Calculations on the (11-1) surface plane of scandium tantalate in P2_1/c with r2SCAN+rVV10 yield a VBM depth below vacuum (semi-local functional) of 7.74 eV and an electron affinity χ from a semilocal functional of 4.59 eV.